formula & symmetry & case & functional & remark & result \\
\hline
hydroxylated hexagonal La2O3(0001), with 10.0 OH per nm² & - & S atom (in SH; bonded to H, and to La of the surface; accepting 5 H bonds from O) of reacted H2S (split into SH (on La) and H (on O)), coverage 0.83 per nm² & r2SCAN on r2SCAN+rVV10 geometries & one of several forms of this termination; the surface is metastable, as it has a lower form; other products may be lower & Bader charge of S (ground state) -0.59 e \\
Al$_3$Ni$_2$ & No. 164 & S$_{i}$, most stable, S-for-Ni kick-out, S surrounded by 7 Al, host Ni relaxed off lattice sites & r²SCAN & - & Bader charge of S -1.90 e; Bader volume of S 23.4 Å³ \\
clean W(110) surface & - & S atom (bonded to 4 W of the surface) of reacted COS (split into CO (on W) and S (on W)), surface coverage 0.88 nm⁻² & r2SCAN on r2SCAN+rVV10 geometries & other products may be lower & Bader charge of S (ground state) -0.88 e; Bader charge of S (with the core hole, counting its charge) -0.67 e; adsorbate's gain of Bader electrons with the core hole (which overstates the charge transfer) 0.79 \\
pristine GaAs (110) facet & - & S atom (bonded to 2 H, and to Ga of the surface) of intact adsorbed H2S, surface coverage 0.74 nm⁻² & r2SCAN on r2SCAN+rVV10 geometries & - & Bader charge of S (ground state) -0.13 e; Bader charge of S (with the core hole, counting its charge) -0.17 e; adsorbate's gain of Bader electrons with the core hole (which overstates the charge transfer) 0.50 \\
aminated m-HfO$_2$(001) with 3.8 bridging NH$_2$/nm² and 3.8 bridging OH/nm² & - & S atom (bonded to 2 H, and to Hf of the surface; donating an H bond to O) of intact adsorbed H2S, surface coverage 0.95 nm⁻² & r2SCAN on r2SCAN+rVV10 geometries & the surface is metastable, as it has a lower form & Bader charge of S (ground state) -0.11 e; Bader charge of S (with the core hole, counting its charge) -0.11 e; adsorbate's gain of Bader electrons with the core hole (which overstates the charge transfer) 0.22 \\
Si$_{0.5}$Ge$_{0.5}$(100)-(2×1) slab whose dimer atoms each carry one H & - & S atom (bonded to Si and Ge of the surface) of adsorbed atomic S, surface coverage 0.82 nm⁻² & r2SCAN on r2SCAN+rVV10 geometries & one random arrangement of the alloy; a bond of the surface opens & Bader charge of S (ground state) -1.05 e; Bader charge of S (with the core hole, counting its charge) -0.64 e; adsorbate's gain of Bader electrons with the core hole (which overstates the charge transfer) 0.59 \\
2H-MoS2 & P63/mmc & P on S's site next to a vacancy of Mo, 2H polytype, at the measured lattice, charge -3 & r²SCAN & - & Bader charge of S (mean over 2 atoms 3.9 Å from the defect's centre) -0.69 e; Bader charge of Mo (mean over 2 atoms 4.1 Å from the defect's centre) 1.29 e \\